DFT results

Ag$_{15}$Hg(AsO$_4$)(SO$_4$)$_3$Te$_4$ [R3]
functional: r2SCAN meta-GGA
K$_0$: 45 GPa

PbCd$_3$Si$_2$O$_9$ [P2$_1$/c], Na$_{Cd}$
functional: r2SCAN, against HSE06's band edges
acceptor level position above E$_v$: 1.19 eV
deepest defect level measured from the nearest band edge: 0.98 eV